Calculated properties

Within PET-OMat-S (machine-learned potential), Bi2 Ga9 Sn1 [P4/mmm] (remark: doubtful: it relaxed to a cell whose proportions differ from the given one's by over 8%) is found to have a Voigt–Reuss–Hill shear modulus of 3.41 GPa, a Young's modulus E in the Hill approximation of 9.96 GPa, a C<sub>11</sub> of 42.24 GPa, a C<sub>12</sub> of 40.13 GPa, a C<sub>13</sub> of 42.96 GPa and a C<sub>33</sub> of 50.22 GPa.

Within PET-OMAD-S (machine-learned potential), Ga3 In1 N4 [R3m] is found to have a Voigt–Reuss–Hill shear modulus of 81.11 GPa, a Young's modulus E in the Hill approximation of 208.6 GPa, a C<sub>11</sub> of 286.6 GPa, a C<sub>12</sub> of 103.3 GPa, a C<sub>13</sub> of 85.51 GPa and a C<sub>33</sub> of 340.9 GPa.

Within DFT (PBEsol), Mg5 Sr1 Te6 [C2/m] is found to have a volume per atom of 27 Å^3/atom.

Al1 Co1 Mg2 [P6<sub>3</sub>/mmc] was studied in DFT (r2SCAN), where its D<sub>calc</sub> equals 3.394 g/cm^3, its average nearest-neighbor distance ⟨d<sub>NN</sub>⟩ equals 2.617 Å, its a-axis lattice constant equals 4.210 Å, its length of lattice vector c equals 8.577 Å and its ⟨d⟩ from the Co site to its 11 NNs equals 2.722 Å.

B6 Mn5 [Cmmm] (spins ferromagnetic) was studied in DFT (PBEsol), where its volume per atom equals 8 Å^3/atom.

Within DFT (PBEsol), La4IrRh3Au2 [Cm] (+2.25% uniaxial strain along [100], other dimensions held) is found to have an electronic density of states near the Fermi level (within about 0.2 eV) of 0.677 states/eV per atom, a strain energy of 4.257 meV per atom and an applied uniaxial stress (σ > 0 for tension) of 2.427 GPa.

Within DFT (PBEsol), As2 Au4 Cd1 [R-3m] is found to have a volume per atom of 18 Å^3/atom.

Within BLYP, Fe2 Mn1 Sn1 [P4/mmm] (remark: doubtful: it includes the strain energy of another functional's geometry) is found to have an enthalpy of formation of 0.4 eV atom⁻¹.

Within DFT (PBEsol), Fe2 Mn1 [C2/m] is found to have an enthalpy of formation of 0.0 eV atom⁻¹.

Within hybrid DFT (HSE06), Li1 Nb1 S3 [Amm2] is found to have a calculated lowest direct bandgap of 1.653 eV.

Cr5 Cu1 [P4/mmm] was studied in BEEF-vdW, where its enthalpy of formation equals 0.2 eV atom⁻¹.

Within DFT (r2SCAN), Cu2In4AsPSe4 [C222] is found to have a D<sub>calc</sub> of 5.484 g/cm^3, an average nearest-neighbor distance ⟨d<sub>NN</sub>⟩ of 2.498 Å, an a-axis lattice constant of 5.908 Å, a b lattice parameter of 17.48 Å, a length of lattice vector c of 5.910 Å and a ⟨d⟩ from the In site to its 4 NNs of 2.608 Å.

Within PET-OMAD-S (machine-learned potential), F6 Hf1 Li2 [P-31m] is found to have a B<sub>0</sub> of 60 GPa.

monteponite (CdO) (+1.6% biaxial strain in the (001) plane, other dimensions held) was studied in r²SCAN+D4, where its electronic density of states near the Fermi level (within about 0.2 eV) equals 0.071 states/eV per atom.

Co5 Mn2 [R-3m] was studied in SevenNet-0 (machine-learned potential), where its volume per atom equals 11 Å^3/atom.

As1 In4 N2 P1 [Pm] was studied in DFT (r2SCAN), where its electronic density of states near the Fermi level (within about 0.4 eV) equals 0.038 states/eV per atom and its total-energy difference E − E(ordered Pmm2) equals -64.47 meV per atom.

Within mBEEF, Ca2 O5 Sc2 [P4/mmm] is found to have an average electron effective mass of 0.82 mₑ.

CuZrP2 [P4/nmm] (at 1.5 GPa) was studied in hybrid DFT (HSE06), where its volume per atom equals 15 Å^3/atom.

Al5 Cr4 Fe1 [P4/mmm] was studied in DFT (PBEsol), where its volume per atom equals 13 Å^3/atom.

Pb4 Pd3 [C2/m] was studied in SCAN (remark: doubtful: it includes the strain energy of another functional's geometry), where its enthalpy of formation equals -0.3 eV atom⁻¹.

Al3 In1 P3 Sb1 [Pmm2] was studied in DFT-LDA, where its volume per atom equals 23 Å^3/atom.

Within WC, Li3 N1 [P6/mmm] is found to have a median photon energy hν for optical transitions of 3.396 eV and a ΔE relative to Pm-3m of -12.71 meV per atom.

Co1 Cu1 Ru2 Ta4 [Amm2] was studied in DFT (r2SCAN), where its magnetic moment equals 0.3 μB per atom.

Within DFT (r2SCAN), Al3 V4 [I4/mmm] is found to have a volume per atom of 14 Å^3/atom.